Computed values

crystal	space group	case	functional	result
RuAl (ruthenium aluminide)	No. 221	Au diffusing by the vacancy mechanism, on Ru's site, paired with a vacancy of Ru	r2SCAN	net Bader charge of the Au atom in the transition state -1.73 e; magnetic moment of Au at the transition state 0.0 μ_B; relaxation volume at the saddle point 5.6 Å³; nearest gold-aluminum distance at the transition state 2.66 Å; nearest gold-ruthenium distance at the transition state 2.89 Å
W (tungsten)	No. 229	substitutional Au solute on the W site at a coherent (112) twin boundary	r2SCAN	Bader charge of Au at the site nearest the fault plane -1.06 e; dNN(Au), site closest to fault plane 2.779 Å; gold Bader net charge away from the fault (bulk-like site) -1.06 e; nearest-neighbor distance of Au far from the fault 2.796 Å; relaxation volume Ω_rel in the bulk-like region distant from the fault 1.4 Å³
Pt	Fm-3m	Au on Pt's site at the intrinsic stacking fault on (111)	r2SCAN	Bader charge of Au at the site nearest the fault plane 0.03 e; dNN(Au), site closest to fault plane 2.81 Å; gold Bader net charge away from the fault (bulk-like site) 0.04 e; nearest-neighbor distance of Au far from the fault 2.802 Å; relaxation volume Ω_rel in the bulk-like region distant from the fault 2.0 Å³
one Au atom on free-standing monolayer 1H-MoTe2 with one Mo vacancy	-	where it lands	r2SCAN+rVV10	Bader charge on the Au atom -0.25 e; Hirshfeld moment on Au 0.03 μ_B; total magnetic moment 3 μ_B; minimum Au–Te distance 2.58 Å